{"compound": "As2CoFeTaTi", "space_group": "Pmn21, no. 31", "method": "GGA-PBEsol", "bulk modulus [GPa]": 196}
{"compound": "RbS4V16", "space_group": "Cmmm, no. 65", "method": "r²SCAN", "bulk modulus [GPa]": 83}
{"compound": "SbSnY2", "space_group": "Cmcm, no. 63", "method": "r²SCAN", "bulk modulus [GPa]": 65}
{"compound": "Sc3Al2N2", "space_group": "I4/mmm", "method": "r²SCAN", "bulk modulus [GPa]": 129}
{"compound": "B8Ba23O24P8Pb", "space_group": "P3m1, no. 156", "method": "r²SCAN", "bulk modulus [GPa]": 48}
{"compound": "AlFeO3", "space_group": "R-3, no. 148", "method": "r2SCAN+U", "bulk modulus [GPa]": 233}
{"compound": "Ge2Hf2PS", "space_group": "P4/nmm, no. 129", "method": "r²SCAN", "bulk modulus [GPa]": 132}
{"compound": "Cr4F2O5", "space_group": "P-1, no. 2", "method": "r2SCAN+U+rVV10", "bulk modulus [GPa]": 181}
{"compound": "L12 Ag3Mg", "space_group": "Pm-3m, no. 221", "method": "r²SCAN", "bulk modulus [GPa]": 88}
{"compound": "AcSi", "space_group": "Cmcm", "method": "r2SCAN+rVV10", "bulk modulus [GPa]": 61}
{"compound": "N3ScTi2", "space_group": "I4/mmm, no. 139", "method": "r²SCAN", "bulk modulus [GPa]": 261}
{"compound": "TaSbO4", "space_group": "P-1", "method": "r²SCAN", "bulk modulus [GPa]": 82}
{"compound": "Ba2O6WZn", "space_group": "Fm-3m, no. 225", "method": "r²SCAN", "bulk modulus [GPa]": 142}
{"compound": "Ga2IrLi", "space_group": "Fm-3m, no. 225", "method": "DFT-LDA", "bulk modulus [GPa]": 150}
{"compound": "Ca2Cl2F4N6Th5", "space_group": "R-3m, no. 166", "method": "r2SCAN+rVV10", "bulk modulus [GPa]": 74}
{"compound": "Ge7V3O20", "space_group": "Cmmm", "method": "r2SCAN+U", "bulk modulus [GPa]": 256}
{"compound": "Ni9Cu3Ge4Si2", "space_group": "P-62m", "method": "r²SCAN", "bulk modulus [GPa]": 184}
{"compound": "CGe3Nb3V2", "space_group": "P63/mcm, no. 193", "method": "r2SCAN+rVV10", "bulk modulus [GPa]": 175}
{"compound": "As2ScZr", "space_group": "R-3m, no. 166", "method": "r²SCAN", "bulk modulus [GPa]": 108}
{"compound": "As4BaSc8Se6", "space_group": "P2/m, no. 10", "method": "r²SCAN", "bulk modulus [GPa]": 65}
{"compound": "FeO10TaTi3", "space_group": "Fdd2, no. 43", "method": "r2SCAN+U", "bulk modulus [GPa]": 194}
{"compound": "Na6Ba3Zr26N39", "space_group": "R3", "method": "r²SCAN", "bulk modulus [GPa]": 124}
{"compound": "Al13Zn7Zr6", "space_group": "Cmmm, no. 65", "method": "r²SCAN", "bulk modulus [GPa]": 108}
{"compound": "Al3Ga2Pd3Pt", "space_group": "R3m, no. 160", "method": "r²SCAN", "bulk modulus [GPa]": 152}